Formula, Symmetry, Method, Electron DOS effective mass [m_0], NC (300 K) [cm⁻³], ΔE to next CB [eV], Hole effective mass [m_0], Valence band DOS mass [m_0], Effective density of states for holes at T = 300 K [cm⁻³]
BaCaCdSe3, Cmcm, r2SCAN+rVV10, 0.42, 6.8e+18, 0.21, 0.92, 1.3, 3.6e+19
triclinic C12H11N3O7, P-1, r2SCAN+rVV10, 8.5, 6.2e+20, 0.06, 16, 8.4, 6.1e+20
tetragonal PdRb2F4, P4/mmm, DFT (r2SCAN), 8.7, 6.5e+20, 3.15, 1.9, 8.3, 6e+20
TlAlTiO4, Imm2, DFT (r2SCAN), 0.62, 1.2e+19, 0.58, 7.7, 10, 8.4e+20